First-principles data

| Crystal | System | Theory | Remark | Result |
|---|---|---|---|---|
| clean GaN(0001) 2x2, Ga adatom model | neutral Y atom on Ga's site, 1.05 nm² surface cell | r2SCAN+rVV10 | includes a rearrangement of the surface; the dopant has lost some of that site's bonds | Bader charge of the Y atom (in an adatom's place) 1.28 e |
| clean InN (10-10) facet | neutral Y atom on In's site, 1.61 nm² surface cell | r2SCAN+rVV10 | - | QTAIM charge of the Y atom in the top atomic layer 1.99 e; q_Bader(Y), second atomic layer 2.01 e; Bader partial charge on yttrium in the 3rd atomic layer 2.01 e; Bader charge of the Y atom in the fourth atomic layer 2.01 e; Y Bader charge, sixth atomic layer 2.01 e |